First-principles data

formula	space group	case	theory	remark	initial-state Y 3d core-level binding-energy shift relative to the perfect crystal, averaged over 6 atoms 3.5 Å from the defect center [eV]	initial-state Y 3d core-level binding-energy shift relative to the perfect crystal, averaged over 3 atoms 4.0 Å from the defect center [eV]
cubic Y2O3	Ia-3	Sn on Y's site, charge +1, on the Y site with 6 O at 2.28 Å	r²SCAN	such values missed their lab check, which had only other elements	0.37	0.28